Computed values

compound & system & theory & remark & average length of the stretching bonds [Å] \\
\hline
SiO2(101) (α-cristobalite, 4.9 single silanols/nm²) & band of the O-H stretch of weakly hydrogen-bonded OH bonded to Si and Y (one mode per cell) at the reacting site after the step Y-O-H* + HfCl4 → Y-O-HfCl3* + HCl (earlier: YCp3 binds at O-H and loses Cp as CpH, then H2O replaces the grafted group's Cp with OH, releasing CpH (twice)), 1.6 nm² per periodic cell & rev-vdW-DF2 & one OH had gained or lost an atom beforehand, which the equation doesn't show; the product may have lower forms & 0.983 \\